First-principles data

In₃GaPSb₂As (space group No. 25) was studied in PET-OMAD-S (machine-learned potential), where its polycrystalline shear modulus in the Voigt-Reuss-Hill approximation equals 23.11 GPa, its Hill-averaged Young's modulus equals 60.07 GPa, its max. Γ phonon freq. (computed cell) equals 301.4 cm^-1, its E_mix (ref. In₃GaPAs₃ and In₃GaPSb₃, both Pmm2) equals 19.38 meV per atom, its Poisson's ratio νH in the Hill approximation equals 0.299 and its empirically estimated Vickers hardness equals 3.490 GPa.

TlIn (space group No. 166) was studied in r²SCAN, where its DOS near EF (about ±0.4 eV) equals 0.475 states/eV per atom.

Within PBE, the (001) surface of Fe4Ni (space group I4/mmm) (14.2 Å film) is found to have a net magnetization of 2.29 μ_B/atom.

GaAlAs₂(0 1 0) surface (space group No. 8) (8.0 Å film) was studied in PBE, where its EA equals 3.97 eV.

Within PBE, CrMnSe₂(10-10) surface (space group No. 164) (13.2 Å film) (remark: not the ground state) is found to have a surface energy per unit area of 0.52 J/m2.

The (100) surface of orthorhombic MgGeN2 (space group Pna21) (5.5 Å film) was studied in HSE03, where its EA equals 3.10 eV.

monoclinic ZrO₂(0 1 0) surface (space group No. 14) (5.2 Å film) was studied in LDA, where its ⟨dNN⟩ equals 1.965 Å, its film thickness (nucleus to nucleus) equals 4.142 Å and its smallest interatomic separation equals 1.915 Å.

Within r²SCAN, Sn₃Ge₅Si₄C₄ (space group No. 8) is found to have a calculated bandgap energy of 0.00 eV.

Neutral v_S (site 2 of 4) in NbW₃S₈ (space group No. 187) (36-atom cell, from the pure elements) was studied in PBE+D3(BJ), where its formation energy equals 3.60 eV.

Zr₄TaNbW₂C₈ (space group No. 2) was studied in PBEsol, where its average distance between Ta and its 6 nearest neighbours equals 2.220 Å.

Within revPBE, the (101) surface of LaCo2Ge2 (space group I4/mmm) (11.4 Å film) is found to have a DOS near EF (about ±0.2 eV) of 0.974 states/eV per atom.

Within PBE, C54 TiGe₂(1 0 0) surface (5.1 Å film) is found to have a work function φ of 4.64 eV.